Computed values

α-cristobalite SiO2(101) with 4.9 Si-H per nm², etch step (*O)3SiH + HF(g) + NH3(g) → (*O)2SiHF + *OH + NH3(g) (HF breaking the Si-O back bond, with NH3 as the proton's relay), 1.63 nm² cell / HSE06-D3(BJ)//r2SCAN+rVV10 (remark: the saddle covers only a later part of the step) / computed gap between the highest occupied and lowest unoccupied levels of the thin slab at the TS, including surface states: 6.44 eV